Relaxed structures from a DFT study of Cr on Ge's site in Ge4SeS3 (P-1)

They can include metastable forms and reference structures, such as a clean host or a free molecule. Learned potentials proposed many of the starting structures, and made any amorphous part.

A periodic cell (CrGe31S24Se8, charge +2, atomic moments summing to 3.3 μB), relaxed in r2SCAN+rVV10 with forces of up to 0.17 eV/Å left:
64
Lattice="2.3529 -11.3034 -0.0003 -11.5463 -0.0593 -0.0006 -3.515 2.8268 -10.6645" pbc="T T T"
Cr -1.357 -7.154 -10.02
Ge -6.752 -7.467 -9.417
Ge -10.279 -4.627 -9.432
Ge -13.742 -1.868 -9.398
Ge -7.998 -1.8 -9.439
Ge -5.704 1.034 -9.439
Ge -4.492 -4.606 -9.345
Ge -11.365 0.926 -9.34
S -3.474 -7.828 -9.211
S -12.679 -4.992 -9.205
S -9.098 -7.944 -9.124
S -6.855 -5.046 -9.051
S -10.351 -2.238 -9.066
S -4.565 -2.201 -9.054
S -13.776 0.521 -9.131
S -8.065 0.603 -9.084
Se -0.6 -7.736 -7.62
S -9.763 -5.075 -7.102
S -5.152 0.66 -7.093
S -3.927 -5.054 -7.023
Se -7.472 -2.192 -6.966
S -10.875 0.554 -6.976
Se -6.259 -7.852 -6.932
Ge -9.746 -7.478 -6.857
Se -1.694 -2.167 -6.931
Ge -2.8 1.159 -6.856
Ge -3.718 -7.457 -6.791
Ge -1.548 -4.725 -6.781
Ge -7.387 -4.722 -6.71
Ge -10.731 -1.845 -6.693
Ge -4.969 -1.733 -6.7
Ge -8.494 0.937 -6.703
Ge -5.33 -3.857 -3.972
Ge -8.854 -1.142 -3.996
Ge -9.896 -9.528 -3.856
Ge -4.211 -9.487 -3.89
Ge -7.724 -6.795 -3.922
Ge -1.982 -6.702 -3.887
Ge -11.13 -3.864 -3.911
Ge -3.097 -1.042 -3.926
Se -5.217 -6.381 -3.685
Se -6.361 -0.716 -3.711
S -1.848 -9.084 -3.561
Se -11.017 -6.387 -3.636
S -8.751 -3.533 -3.625
S -2.968 -3.443 -3.604
Se -12.13 -0.72 -3.567
S -7.554 -9.19 -3.47
S -8.101 -6.331 -1.562
S -5.828 -3.525 -1.61
S -9.192 -0.768 -1.588
S -3.523 -0.66 -1.569
S -4.721 -9.161 -1.483
S -2.376 -6.261 -1.537
S -0.079 -3.408 -1.511
S 1.13 -9.118 -1.434
Ge -8.194 -3.923 -1.277
Ge -7.027 -9.721 -1.176
Ge -1.326 -9.567 -1.183
Ge -4.748 -6.711 -1.18
Ge -2.481 -3.844 -1.243
Ge -5.888 -1.121 -1.223
Ge -10.456 -6.708 -1.133
Ge -11.517 -1.1 -1.146

A periodic cell (CrGe31S24Se8, atomic moments summing to 3.3 μB), relaxed in r2SCAN+rVV10 with forces of up to 0.11 eV/Å left:
64
Lattice="2.3529 -11.3034 -0.0003 -11.5463 -0.0593 -0.0006 -3.515 2.8268 -10.6645" pbc="T T T"
Cr -1.484 -7.059 -9.839
Ge -6.794 -7.473 -9.396
Ge -10.291 -4.59 -9.403
Ge -13.741 -1.837 -9.392
Ge -7.991 -1.808 -9.397
Ge -5.724 1.02 -9.407
Ge -4.488 -4.629 -9.343
Ge -11.408 0.966 -9.338
S -3.608 -7.934 -9.158
S -12.642 -4.839 -9.156
S -9.164 -7.91 -9.111
S -6.869 -5.045 -9.062
S -10.35 -2.191 -9.071
S -4.584 -2.214 -9.069
S -13.814 0.588 -9.121
S -8.094 0.585 -9.074
Se -0.673 -7.674 -7.476
S -9.756 -5.054 -7.054
S -5.153 0.637 -7.056
S -3.931 -5.06 -7.018
S -10.909 0.595 -6.969
Se -6.349 -7.834 -6.898
Se -7.484 -2.183 -6.912
Se -1.739 -2.071 -6.897
Ge -9.778 -7.454 -6.822
Ge -3.79 -7.477 -6.776
Ge -1.553 -4.638 -6.769
Ge -2.817 1.186 -6.83
Ge -7.379 -4.721 -6.709
Ge -10.766 -1.801 -6.695
Ge -4.962 -1.76 -6.714
Ge -8.534 0.955 -6.703
Ge -5.314 -3.871 -3.968
Ge -8.827 -1.162 -4.003
Ge -3.067 -1.065 -3.965
Ge -4.172 -9.51 -3.914
Ge -7.713 -6.811 -3.926
Ge -1.956 -6.714 -3.912
Ge -11.092 -3.906 -3.939
Ge -9.884 -9.558 -3.84
Se -10.979 -6.438 -3.695
Se -5.197 -6.407 -3.727
S -8.709 -3.563 -3.666
S -2.941 -3.47 -3.662
Se -6.323 -0.74 -3.744
S -1.802 -9.106 -3.606
Se -12.098 -0.756 -3.644
S -7.54 -9.204 -3.518
S -8.081 -6.342 -1.567
S -2.335 -6.288 -1.559
S -5.786 -3.532 -1.602
S -9.162 -0.785 -1.608
S -3.485 -0.664 -1.594
S -4.65 -9.181 -1.527
S -0.031 -3.49 -1.549
S 1.135 -9.135 -1.396
Ge -8.177 -3.918 -1.299
Ge -2.443 -3.859 -1.288
Ge -6.989 -9.713 -1.18
Ge -1.309 -9.573 -1.221
Ge -10.452 -6.714 -1.175
Ge -4.718 -6.74 -1.217
Ge -11.52 -1.157 -1.17
Ge -5.854 -1.118 -1.247

A periodic cell (CrGe31S24Se8, charge -2, atomic moments summing to 3.3 μB), relaxed in r2SCAN+rVV10 with forces of up to 0.14 eV/Å left:
64
Lattice="2.3529 -11.3034 -0.0003 -11.5463 -0.0593 -0.0006 -3.515 2.8268 -10.6645" pbc="T T T"
Cr -1.477 -7.062 -10.077
Ge -5.727 1.065 -9.458
Ge -6.77 -7.486 -9.41
Ge -10.336 -4.588 -9.421
Ge -13.708 -1.89 -9.388
Ge -8.023 -1.796 -9.427
Ge -4.477 -4.654 -9.349
Ge -11.375 0.956 -9.34
S -3.603 -7.884 -9.155
S -9.132 -7.915 -9.117
S -6.872 -5.054 -9.066
S -12.704 -4.853 -9.148
S -10.39 -2.169 -9.055
S -4.563 -2.232 -9.078
S -13.773 0.543 -9.127
S -8.119 0.602 -9.078
Se -0.633 -7.717 -7.631
S -9.764 -5.059 -7.054
S -5.134 0.636 -7.089
S -3.942 -5.066 -7.014
Se -6.338 -7.838 -6.895
Se -7.49 -2.179 -6.933
Se -1.731 -2.092 -6.87
S -10.903 0.594 -6.946
Ge -2.785 1.178 -6.857
Ge -9.798 -7.467 -6.833
Ge -3.774 -7.484 -6.789
Ge -1.553 -4.682 -6.784
Ge -7.398 -4.722 -6.714
Ge -10.762 -1.801 -6.674
Ge -4.966 -1.752 -6.728
Ge -8.524 0.95 -6.699
Ge -1.916 -6.748 -3.978
Ge -4.103 -9.499 -3.945
Ge -7.72 -6.855 -3.859
Ge -11.136 -3.876 -3.896
Ge -5.296 -3.889 -3.91
Ge -8.891 -1.078 -3.883
Ge -3.024 -1.063 -3.882
Ge -9.927 -9.53 -3.848
S -1.691 -9.148 -3.754
Se -10.938 -6.447 -3.825
Se -6.343 -0.745 -3.765
Se -5.19 -6.429 -3.701
S -8.732 -3.501 -3.667
S -2.923 -3.482 -3.61
Se -12.089 -0.716 -3.484
S -7.608 -9.212 -3.369
S -4.407 -9.231 -1.612
S -2.274 -6.367 -1.6
S 0.038 -3.678 -1.567
S -5.814 -3.52 -1.575
S -3.535 -0.627 -1.556
S 1.027 -9.038 -1.487
S -8.145 -6.292 -1.55
S -9.126 -0.784 -1.483
Ge -1.432 -9.491 -1.334
Ge 0.981 -6.533 -1.284
Ge -8.225 -3.873 -1.317
Ge -2.301 -3.945 -1.266
Ge -5.903 -1.077 -1.268
Ge -4.632 -6.902 -1.231
Ge -7.247 -9.792 -0.937
Ge -11.474 -0.864 -0.917

A periodic cell (CrGe31S24Se8, charge -1, atomic moments summing to 3.9 μB), relaxed in r2SCAN+rVV10 with forces of up to 0.14 eV/Å left:
64
Lattice="2.3529 -11.3034 -0.0003 -11.5463 -0.0593 -0.0006 -3.515 2.8268 -10.6645" pbc="T T T"
Cr -1.402 -7.149 -10.062
Ge -6.785 -7.479 -9.381
Ge -10.35 -4.606 -9.381
Ge -13.732 -1.864 -9.377
Ge -8.027 -1.791 -9.395
Ge -5.729 1.071 -9.387
Ge -4.48 -4.648 -9.338
Ge -11.418 0.969 -9.331
S -9.151 -7.91 -9.087
S -3.609 -7.901 -9.136
S -6.87 -5.044 -9.059
S -12.691 -4.862 -9.132
S -10.38 -2.192 -9.058
S -4.583 -2.229 -9.068
S -13.809 0.564 -9.106
S -8.109 0.603 -9.059
Se -0.621 -7.745 -7.504
S -3.939 -5.059 -7.012
S -9.764 -5.049 -7.037
S -10.923 0.607 -6.954
S -5.156 0.634 -7.047
Se -6.362 -7.838 -6.88
Se -7.488 -2.191 -6.92
Se -1.741 -2.088 -6.874
Ge -9.78 -7.461 -6.787
Ge -3.794 -7.482 -6.785
Ge -1.548 -4.669 -6.776
Ge -2.795 1.148 -6.799
Ge -7.392 -4.728 -6.708
Ge -10.78 -1.789 -6.679
Ge -4.968 -1.756 -6.722
Ge -8.547 0.956 -6.682
Ge -1.938 -6.722 -3.955
Ge -5.311 -3.865 -3.962
Ge -8.855 -1.125 -3.955
Ge -3.059 -1.068 -3.951
Ge -9.882 -9.555 -3.891
Ge -4.144 -9.493 -3.94
Ge -7.702 -6.808 -3.928
Ge -11.109 -3.896 -3.921
S -1.757 -9.122 -3.679
Se -10.963 -6.443 -3.736
Se -5.187 -6.394 -3.714
S -8.725 -3.528 -3.65
Se -6.337 -0.723 -3.734
S -2.941 -3.475 -3.643
Se -12.107 -0.76 -3.631
S -7.54 -9.189 -3.517
S -4.584 -9.2 -1.558
S -8.084 -6.324 -1.568
S -2.31 -6.303 -1.577
S -5.794 -3.531 -1.594
S -9.191 -0.743 -1.564
S -3.494 -0.645 -1.583
S 1.121 -9.11 -1.497
S -0.014 -3.521 -1.546
Ge -1.316 -9.538 -1.279
Ge -8.187 -3.906 -1.289
Ge -2.403 -3.88 -1.273
Ge -4.678 -6.789 -1.218
Ge -10.459 -6.701 -1.209
Ge -5.854 -1.104 -1.24
Ge -7.016 -9.664 -1.131
Ge -11.549 -1.108 -1.105

A periodic cell (CrGe31S24Se8, charge +1, atomic moments summing to 2.6 μB), relaxed in r2SCAN+rVV10 with forces of up to 0.17 eV/Å left:
64
Lattice="2.3529 -11.3034 -0.0003 -11.5463 -0.0593 -0.0006 -3.515 2.8268 -10.6645" pbc="T T T"
Cr -1.372 -7.143 -10.011
Ge -6.775 -7.442 -9.427
Ge -10.306 -4.618 -9.428
Ge -4.531 -4.584 -9.353
Ge -7.999 -1.798 -9.412
Ge -2.209 -1.796 -9.388
Ge -5.695 1.051 -9.425
Ge -11.356 0.941 -9.324
S -3.486 -7.813 -9.205
S -12.723 -4.974 -9.218
S -9.112 -7.923 -9.12
S -6.903 -5.021 -9.063
S -10.382 -2.217 -9.094
S -4.604 -2.17 -9.068
S -13.773 0.547 -9.13
S -8.066 0.623 -9.09
Se -0.606 -7.714 -7.616
S -9.796 -5.057 -7.083
S -5.15 0.687 -7.078
S -3.97 -5.015 -7.015
S -10.875 0.578 -6.961
Se -6.273 -7.823 -6.935
Ge -9.755 -7.458 -6.85
Se -7.507 -2.162 -6.916
Se -1.728 -2.125 -6.904
Ge -2.793 1.177 -6.862
Ge -3.741 -7.415 -6.781
Ge -1.589 -4.686 -6.777
Ge -7.416 -4.704 -6.714
Ge -10.748 -1.835 -6.715
Ge -4.985 -1.719 -6.714
Ge -8.489 0.962 -6.715
Ge -5.318 -3.852 -3.961
Ge -8.819 -1.161 -4.013
Ge -9.887 -9.538 -3.852
Ge -4.205 -9.489 -3.883
Ge -7.723 -6.785 -3.897
Ge -1.974 -6.687 -3.87
Ge -11.106 -3.867 -3.9
Ge -3.071 -1.052 -3.938
Se -10.999 -6.397 -3.654
Se -5.205 -6.388 -3.717
Se -6.332 -0.715 -3.712
S -1.841 -9.08 -3.564
S -8.719 -3.55 -3.633
S -2.943 -3.453 -3.632
Se -12.107 -0.727 -3.567
S -7.551 -9.186 -3.465
S -5.783 -3.526 -1.589
S -9.168 -0.767 -1.593
S -3.495 -0.656 -1.575
S -4.722 -9.158 -1.482
S -8.08 -6.336 -1.543
S -2.365 -6.257 -1.522
S -0.045 -3.407 -1.489
S 1.132 -9.123 -1.442
Ge -8.167 -3.915 -1.266
Ge -2.471 -3.827 -1.255
Ge -7.022 -9.73 -1.172
Ge -1.315 -9.566 -1.19
Ge -4.754 -6.695 -1.203
Ge -5.855 -1.118 -1.217
Ge -10.451 -6.706 -1.132
Ge -11.487 -1.103 -1.138

A periodic cell (CrGe31S24Se8, charge +4), relaxed in r2SCAN+rVV10 with forces of up to 0.17 eV/Å left:
64
Lattice="2.3529 -11.3034 -0.0003 -11.5463 -0.0593 -0.0006 -3.515 2.8268 -10.6645" pbc="T T T"
Ge -1.138 -7.276 -9.503
Ge -13.716 -1.902 -9.387
Ge -8.076 -1.782 -9.441
Ge -11.323 1.019 -9.363
Ge -5.723 1.051 -9.434
Ge -6.76 -7.395 -9.333
Ge -4.506 -4.666 -9.314
Ge -10.296 -4.589 -9.337
S -3.425 -7.834 -9.159
S -13.732 0.557 -9.161
S -9.134 -7.859 -9.098
S -4.578 -2.239 -9.118
S -8.065 0.66 -9.096
S -12.715 -5.01 -9.015
S -6.888 -4.998 -8.989
S -10.429 -2.184 -9.039
S -5.107 0.619 -7.159
Se -0.508 -7.815 -7.137
S -9.798 -5.009 -7.013
S -4.011 -5.017 -6.958
Se -7.524 -2.123 -6.983
S -10.892 0.621 -6.978
Se -6.3 -7.795 -6.867
Se -1.756 -2.127 -6.838
Ge -5.014 -1.773 -6.779
Ge -2.734 0.965 -6.842
Ge -9.583 -7.412 -6.746
Ge -3.797 -7.42 -6.744
Ge -10.772 -1.782 -6.668
Ge -8.515 0.991 -6.709
Ge -7.433 -4.639 -6.625
Ge -1.682 -4.649 -6.64
S -1.772 -9.123 -4.062
Ge -1.86 -6.608 -4.135
Ge -4.184 -9.585 -3.968
Ge -11.132 -3.783 -3.968
Ge -9.035 -1.074 -3.977
Se -10.953 -6.325 -3.871
Ge -5.269 -3.94 -3.905
Ge -3.043 -1.162 -3.904
Se -6.485 -0.776 -3.874
Ge -9.999 -9.547 -3.79
Ge -7.692 -6.825 -3.829
S -8.781 -3.451 -3.687
Se -5.157 -6.472 -3.568
S -2.907 -3.511 -3.457
Se -12.226 -0.716 -3.399
S -7.682 -9.19 -3.302
Cr -1.723 -9.265 -1.934
S -2.125 -6.665 -1.695
S -3.82 -0.127 -1.676
S -3.997 -9.325 -1.565
S 0.523 -8.929 -1.606
S -5.853 -3.447 -1.59
S -8.2 -6.281 -1.541
S 0.044 -3.577 -1.518
S -9.248 -0.728 -1.517
Ge -6.063 -1.065 -1.4
Ge 0.922 -6.525 -1.327
Ge -8.248 -3.869 -1.311
Ge -4.467 -6.904 -1.14
Ge -2.248 -4.019 -1.098
Ge -7.079 -9.76 -0.939
Ge -11.521 -1.287 -0.85

A periodic cell (CrGe31S24Se8, charge +4, atomic moments summing to 3.3 μB), relaxed in r2SCAN+rVV10:
64
Lattice="2.3529 -11.3034 -0.0003 -11.5463 -0.0593 -0.0006 -3.515 2.8268 -10.6645" pbc="T T T"
Ge -5.832 1.059 -9.808
Ge -12.595 -7.376 -9.729
Ge -6.813 -7.284 -9.485
Ge -8.039 -1.76 -9.516
Ge -4.615 -4.678 -9.423
Ge -10.284 -4.628 -9.425
Ge -13.647 -1.927 -9.437
Ge -11.333 0.949 -9.413
S -3.457 -7.834 -9.344
S -9.082 -7.895 -9.168
S -4.505 -2.333 -9.163
S -8.096 0.641 -9.175
S -12.661 -5.024 -9.143
S -10.362 -2.223 -9.099
S -13.693 0.498 -9.133
S -6.956 -4.943 -9.028
S -5.09 0.573 -7.476
Se -0.523 -7.853 -7.229
S -3.963 -5.083 -7.155
Se -6.307 -7.802 -7.059
S -9.777 -5.073 -7.089
Se -7.477 -2.132 -7.06
S -10.835 0.583 -7.044
Se -1.678 -2.185 -6.937
Ge -2.812 0.969 -6.861
Ge -9.597 -7.486 -6.802
Ge -3.818 -7.46 -6.84
Ge -4.963 -1.751 -6.838
Ge -1.587 -4.73 -6.745
Ge -7.438 -4.644 -6.652
Ge -10.716 -1.815 -6.702
Ge -8.463 0.977 -6.748
Ge -11.156 -3.892 -4.003
Ge -5.329 -3.809 -3.973
Ge -8.944 -1.054 -3.965
Ge -7.751 -6.744 -3.949
Ge -10.03 -9.52 -3.821
Ge -4.019 -9.446 -3.766
Ge -1.922 -6.895 -3.789
Ge -3.146 -1.001 -3.802
Se -10.988 -6.421 -3.697
Se -5.244 -6.328 -3.709
S -8.798 -3.464 -3.661
Se -6.425 -0.673 -3.7
S -7.637 -9.129 -3.555
Se -12.181 -0.738 -3.555
S -2.989 -3.419 -3.458
S -1.781 -9.145 -2.96
S -8.127 -6.281 -1.608
S -5.904 -3.47 -1.647
S -0.032 -3.519 -1.569
S -4.767 -9.099 -1.481
S -2.384 -6.232 -1.482
S -9.291 -0.69 -1.55
S 1.132 -9.106 -1.435
S -3.584 -0.669 -1.425
Ge -8.248 -3.883 -1.321
Ge -7.083 -9.588 -1.25
Ge -10.469 -6.733 -1.21
Ge -4.791 -6.654 -1.226
Ge -2.358 -3.893 -1.206
Ge -11.591 -1.214 -1.152
Ge -5.979 -1.092 -1.227
Cr -1.033 -9.731 -0.656

A periodic cell (CrGe31S24Se8, charge +2), relaxed in r2SCAN+rVV10 with forces of up to 0.20 eV/Å left:
64
Lattice="2.3529 -11.3034 -0.0003 -11.5463 -0.0593 -0.0006 -3.515 2.8268 -10.6645" pbc="T T T"
Ge -6.85 -7.3 -9.609
Ge -4.644 -4.624 -9.541
Ge -2.227 -1.782 -9.46
Ge -12.597 -7.434 -9.445
Ge -10.276 -4.641 -9.367
Ge -8.031 -1.796 -9.44
Ge -11.426 1 -9.4
Ge -5.743 1.021 -9.439
S -3.52 -7.789 -9.296
S -9.193 -7.856 -9.171
S -6.976 -4.943 -9.114
S -10.387 -2.228 -9.075
S -4.618 -2.228 -9.14
S -13.824 0.586 -9.121
S -8.1 0.623 -9.089
S -12.663 -5.046 -9.047
S -4.049 -4.979 -7.203
Se -6.39 -7.778 -7.123
S -5.171 0.665 -7.098
Se -0.587 -7.819 -6.955
S -9.764 -5.06 -7.014
Se -1.741 -2.15 -6.965
S -10.936 0.611 -7.025
Se -7.5 -2.137 -6.942
Ge -9.603 -7.467 -6.774
Ge -3.939 -7.328 -6.821
Ge -5.008 -1.738 -6.762
Ge -2.788 0.966 -6.767
Ge -7.397 -4.662 -6.694
Ge -1.684 -4.663 -6.709
Ge -10.784 -1.798 -6.715
Ge -8.567 1.01 -6.721
Ge -7.766 -6.734 -3.971
Ge -11.1 -3.96 -3.955
Ge -5.364 -3.803 -3.998
Ge -8.834 -1.102 -3.958
Ge -9.95 -9.608 -3.844
Se -5.235 -6.341 -3.796
Ge -3.047 -1.043 -3.81
Ge -3.927 -9.506 -3.732
S -7.604 -9.146 -3.692
Ge -1.861 -6.973 -3.715
S -8.735 -3.517 -3.674
S -2.97 -3.447 -3.705
Se -12.08 -0.817 -3.747
Se -6.315 -0.707 -3.658
Se -10.957 -6.5 -3.635
S -1.707 -9.232 -2.738
S -8.08 -6.308 -1.581
S -5.813 -3.512 -1.613
S -0.031 -3.537 -1.598
S -9.232 -0.694 -1.595
S 1.189 -9.179 -1.46
S -4.75 -9.098 -1.53
S -2.408 -6.206 -1.524
S -3.383 -0.726 -1.417
Ge -7.088 -9.573 -1.314
Ge -4.8 -6.653 -1.289
Ge -8.204 -3.884 -1.311
Ge -2.454 -3.817 -1.338
Ge -11.574 -1.191 -1.236
Ge -5.799 -1.129 -1.161
Ge -10.399 -6.785 -1.118
Cr -0.782 -9.886 -0.779

A periodic cell (CrGe31S24Se8, charge +2, atomic moments summing to 3.3 μB), relaxed in r2SCAN+rVV10:
64
Lattice="2.3529 -11.3034 -0.0003 -11.5463 -0.0593 -0.0006 -3.515 2.8268 -10.6645" pbc="T T T"
Ge -12.544 -7.443 -9.547
Ge -6.842 -7.298 -9.544
Ge -4.641 -4.642 -9.483
Ge -13.739 -1.86 -9.491
Ge -8.027 -1.779 -9.461
Ge -5.714 0.966 -9.512
Ge -10.263 -4.638 -9.387
Ge -11.414 0.98 -9.439
S -3.434 -7.857 -9.27
S -9.135 -7.87 -9.187
S -4.579 -2.277 -9.167
S -12.643 -5.05 -9.083
S -6.982 -4.943 -9.077
S -10.371 -2.225 -9.078
S -13.794 0.554 -9.128
S -8.078 0.622 -9.098
S -4.007 -5.032 -7.198
Se -6.361 -7.793 -7.098
S -10.908 0.603 -7.069
S -5.121 0.602 -7.143
Se -0.559 -7.837 -7.019
S -9.772 -5.06 -7.031
Se -1.72 -2.165 -6.996
Se -7.496 -2.139 -6.98
Ge -9.595 -7.471 -6.775
Ge -3.879 -7.401 -6.849
Ge -4.981 -1.788 -6.772
Ge -2.758 0.956 -6.77
Ge -7.416 -4.657 -6.667
Ge -1.635 -4.69 -6.74
Ge -10.765 -1.791 -6.712
Ge -8.546 0.992 -6.728
Ge -7.745 -6.736 -3.977
Ge -11.138 -3.903 -3.992
Ge -5.36 -3.816 -4
Ge -8.896 -1.061 -3.952
Ge -10.02 -9.513 -3.877
Ge -3.15 -1.008 -3.871
Ge -3.942 -9.473 -3.774
Ge -1.881 -6.937 -3.779
Se -5.223 -6.338 -3.798
S -7.621 -9.126 -3.671
Se -10.954 -6.421 -3.672
S -2.999 -3.44 -3.659
Se -12.176 -0.742 -3.73
Se -6.375 -0.696 -3.67
S -8.772 -3.473 -3.642
S -1.702 -9.188 -2.944
S -8.091 -6.301 -1.598
S -5.858 -3.495 -1.628
S -0.083 -3.485 -1.629
S -9.302 -0.658 -1.603
S -4.743 -9.094 -1.548
S 1.221 -9.147 -1.451
S -2.392 -6.224 -1.539
S -3.489 -0.747 -1.456
Ge -7.105 -9.528 -1.31
Ge -4.781 -6.659 -1.293
Ge -8.217 -3.899 -1.306
Ge -2.464 -3.837 -1.326
Ge -11.648 -1.143 -1.269
Ge -10.428 -6.775 -1.189
Ge -5.878 -1.113 -1.206
Cr -0.928 -9.798 -0.68

A periodic cell (CrGe31S24Se8, atomic moments summing to 3.3 μB), relaxed in r2SCAN+rVV10 with forces of up to 0.15 eV/Å left:
64
Lattice="2.3529 -11.3034 -0.0003 -11.5463 -0.0593 -0.0006 -3.515 2.8268 -10.6645" pbc="T T T"
Ge -12.57 -7.429 -9.523
Ge -6.877 -7.298 -9.548
Ge -4.643 -4.587 -9.463
Ge -5.719 0.985 -9.476
Ge -10.295 -4.627 -9.357
Ge -8.042 -1.785 -9.436
Ge -2.222 -1.792 -9.438
Ge -11.436 1.009 -9.403
S -3.45 -7.832 -9.301
S -9.204 -7.853 -9.149
S -12.68 -5.037 -9.064
S -7.015 -4.92 -9.059
S -10.411 -2.209 -9.082
S -4.62 -2.194 -9.135
S -13.828 0.578 -9.113
S -8.099 0.639 -9.097
Se -6.356 -7.764 -7.071
S -4.035 -5.014 -7.125
S -5.153 0.653 -7.097
Se -0.574 -7.805 -6.992
S -9.807 -5.04 -6.998
S -10.925 0.628 -7.032
Se -7.535 -2.105 -6.935
Se -1.754 -2.135 -6.928
Ge -9.611 -7.453 -6.753
Ge -3.873 -7.387 -6.837
Ge -5.016 -1.744 -6.751
Ge -2.776 0.984 -6.767
Ge -1.66 -4.667 -6.708
Ge -7.438 -4.633 -6.668
Ge -10.785 -1.777 -6.714
Ge -8.553 1.017 -6.734
Ge -7.721 -6.741 -3.973
Ge -11.155 -3.888 -3.965
Ge -5.338 -3.856 -3.996
Ge -8.889 -1.061 -3.954
Ge -9.96 -9.487 -3.874
Ge -3.138 -1.098 -3.89
Ge -3.914 -9.496 -3.83
Ge -1.881 -6.976 -3.802
Se -5.207 -6.377 -3.796
S -7.546 -9.135 -3.689
Se -10.968 -6.415 -3.707
S -8.772 -3.479 -3.69
S -2.958 -3.539 -3.693
Se -12.167 -0.728 -3.731
Se -6.364 -0.716 -3.711
S -1.634 -9.265 -3.075
S -4.674 -9.131 -1.573
S -8.064 -6.288 -1.602
S -5.853 -3.549 -1.625
S -0.064 -3.472 -1.606
S -9.288 -0.66 -1.594
S 1.324 -9.05 -1.489
S -2.352 -6.304 -1.537
S -3.518 -0.899 -1.503
Ge -7.06 -9.53 -1.327
Ge -4.741 -6.706 -1.291
Ge -8.227 -3.89 -1.342
Ge -2.471 -3.872 -1.332
Ge -11.649 -1.122 -1.265
Ge -10.414 -6.754 -1.221
Ge -5.862 -1.159 -1.23
Cr -0.832 -9.907 -0.871

A periodic cell (CrGe31S24Se8, charge -2, atomic moments summing to 3.3 μB), relaxed in r2SCAN+rVV10 with forces of up to 0.11 eV/Å left:
64
Lattice="2.3529 -11.3034 -0.0003 -11.5463 -0.0593 -0.0006 -3.515 2.8268 -10.6645" pbc="T T T"
Ge -6.618 -7.187 -9.803
Ge -4.676 -4.861 -9.714
Ge -12.447 -7.522 -9.385
Ge -8.022 -1.809 -9.414
Ge -2.391 -1.727 -9.436
Ge -5.622 0.878 -9.377
Ge -11.531 1.15 -9.393
Ge -10.257 -4.673 -9.346
S -3.354 -7.925 -9.206
S -7.029 -4.9 -9.185
S -9.442 -7.829 -9.083
S -12.635 -5.087 -9.088
S -10.408 -2.229 -9.105
S -4.715 -1.999 -9.123
S -13.895 0.628 -9.066
S -8.054 0.609 -9.113
S -4.049 -5.078 -7.263
Se -6.351 -7.76 -7.214
S -10.947 0.634 -7.053
S -9.773 -5.054 -6.995
Se -1.779 -2.143 -6.958
S -5.2 0.69 -6.973
Se -7.54 -2.153 -6.927
Se -0.666 -7.776 -6.83
Ge -9.65 -7.492 -6.764
Ge -3.875 -7.424 -6.828
Ge -7.377 -4.701 -6.778
Ge -1.72 -4.689 -6.773
Ge -10.809 -1.775 -6.764
Ge -5.003 -1.75 -6.8
Ge -8.572 1.057 -6.785
Ge -2.82 1.006 -6.697
Ge -7.703 -6.744 -3.989
Ge -11.14 -3.884 -3.963
Ge -5.336 -3.845 -4.009
Ge -9.958 -9.471 -3.873
Ge -8.871 -1.069 -3.949
Ge -3.139 -1.071 -3.882
Ge -3.892 -9.484 -3.812
Ge -1.883 -6.951 -3.768
Se -5.191 -6.366 -3.825
S -7.531 -9.135 -3.705
Se -10.958 -6.396 -3.679
S -8.759 -3.487 -3.665
S -2.96 -3.526 -3.711
Se -12.157 -0.716 -3.734
Se -6.361 -0.708 -3.703
S -1.668 -9.207 -2.959
S -4.687 -9.119 -1.566
S -8.036 -6.302 -1.609
S -5.819 -3.562 -1.628
S -0.076 -3.457 -1.603
S -9.282 -0.643 -1.592
S 1.351 -9.111 -1.506
S -2.379 -6.257 -1.527
S -3.447 -0.882 -1.522
Ge -7.076 -9.507 -1.318
Ge -4.759 -6.688 -1.292
Ge -8.19 -3.908 -1.304
Ge -2.493 -3.819 -1.324
Ge -11.654 -1.099 -1.263
Ge -10.396 -6.817 -1.181
Ge -5.795 -1.147 -1.211
Cr -0.842 -9.876 -0.626

A periodic cell (CrGe31S24Se8, charge -1, atomic moments summing to 3.9 μB), relaxed in r2SCAN+rVV10:
64
Lattice="2.3529 -11.3034 -0.0003 -11.5463 -0.0593 -0.0006 -3.515 2.8268 -10.6645" pbc="T T T"
Ge -6.852 -7.326 -9.624
Ge -12.572 -7.456 -9.465
Ge -4.603 -4.624 -9.526
Ge -2.266 -1.763 -9.451
Ge -10.291 -4.655 -9.364
Ge -8.037 -1.787 -9.439
Ge -11.473 1.037 -9.406
Ge -5.708 0.979 -9.436
S -3.446 -7.848 -9.211
S -9.274 -7.857 -9.132
S -12.672 -5.051 -9.072
S -6.979 -4.947 -9.107
S -10.406 -2.224 -9.091
S -4.64 -2.156 -9.139
S -13.856 0.6 -9.094
S -8.092 0.633 -9.095
Se -6.367 -7.784 -7.09
S -4.019 -5.009 -7.128
S -9.776 -5.051 -7.01
S -10.936 0.625 -7.039
S -5.17 0.663 -7.05
Se -0.61 -7.795 -6.924
Se -7.531 -2.145 -6.944
Se -1.761 -2.142 -6.947
Ge -9.626 -7.47 -6.758
Ge -3.88 -7.391 -6.802
Ge -5.012 -1.753 -6.77
Ge -7.395 -4.676 -6.712
Ge -1.663 -4.672 -6.705
Ge -10.798 -1.778 -6.729
Ge -8.563 1.016 -6.727
Ge -2.792 0.989 -6.725
Ge -7.703 -6.755 -3.988
Ge -11.142 -3.885 -3.961
Ge -5.324 -3.86 -4.006
Ge -9.953 -9.478 -3.882
Ge -3.938 -9.486 -3.851
Ge -8.878 -1.071 -3.945
Ge -3.133 -1.089 -3.887
Ge -1.899 -6.919 -3.817
Se -5.192 -6.378 -3.806
S -7.528 -9.146 -3.705
Se -10.959 -6.402 -3.703
S -8.758 -3.49 -3.676
S -2.952 -3.539 -3.712
Se -12.158 -0.72 -3.738
Se -6.362 -0.717 -3.715
S -1.707 -9.183 -3.073
S -4.692 -9.134 -1.581
S -8.052 -6.298 -1.615
S -5.823 -3.553 -1.629
S -0.065 -3.47 -1.602
S -9.287 -0.652 -1.593
S 1.33 -9.105 -1.522
S -2.36 -6.273 -1.542
S -3.456 -0.871 -1.535
Ge -7.078 -9.516 -1.33
Ge -4.735 -6.711 -1.292
Ge -8.195 -3.901 -1.332
Ge -2.481 -3.839 -1.335
Ge -11.655 -1.114 -1.277
Ge -10.401 -6.828 -1.231
Ge -5.783 -1.145 -1.248
Cr -0.938 -9.798 -0.697
